Calculated properties

At the r2SCAN level, Nb2Sb3S4Cl (P-6m2, No. 187) shows a width of the hyperbolic energy window of 0.77 eV, a C* (CIE L*C*h) of 3, a lightness index L* of 78, an a* value of 0.00, a b* value of 3 and a lowest plasma energy ħω_p over all polarisations of 0.69 eV.
According to r2SCAN, Li2PdPt (R-3m, No. 166) has a width of the hyperbolic energy window of 1.38 eV, a C* (CIE L*C*h) of 3, a lightness index L* of 80, an a* value of 1, a b* value of 3 and a lowest plasma energy ħω_p over all polarisations of 3.13 eV.
According to r2SCAN, Ti5ZnSb3 (P63/mcm) has a width of the hyperbolic energy window of 0.00 eV, a C* (CIE L*C*h) of 8, a lightness index L* of 74, an a* value of -1, a b* value of 8 and a lowest plasma energy ħω_p over all polarisations of 2.26 eV.
At the r2SCAN+rVV10 level, ordered PtIn1.5Ga0.5 (P4_2/mcm, No. 132) shows a width of the hyperbolic energy window of 0.00 eV, a C* (CIE L*C*h) of 29, a lightness index L* of 85, an a* value of 5, a b* value of 29 and a lowest plasma energy ħω_p over all polarisations of 7.30 eV.
According to r2SCAN+rVV10, HfSiS (P4/nmm, No. 129) has a width of the hyperbolic energy window of 0.36 eV, a C* (CIE L*C*h) of 2, a lightness index L* of 71, an a* value of 0.00, a b* value of 2 and a lowest plasma energy ħω_p over all polarisations of 1.27 eV.
According to r2SCAN, Ta2WTe6 (P3m1, No. 156) has a width of the hyperbolic energy window of 0.06 eV, a C* (CIE L*C*h) of 3, a lightness index L* of 70, an a* value of -3, a b* value of 0.00 and a lowest plasma energy ħω_p over all polarisations of 0.55 eV.
According to r2SCAN, HfMoSi (P4/nmm, No. 129) has a width of the hyperbolic energy window of 0.00 eV, a C* (CIE L*C*h) of 3, a lightness index L* of 81, an a* value of 2, a b* value of 3 and a lowest plasma energy ħω_p over all polarisations of 3.69 eV.
At the r2SCAN level, LiNiSb (F-43m, No. 216) shows a width of the hyperbolic energy window of 0.00 eV, a C* (CIE L*C*h) of 26, a lightness index L* of 83, an a* value of -3, a b* value of 26 and a lowest plasma energy ħω_p over all polarisations of 6.79 eV.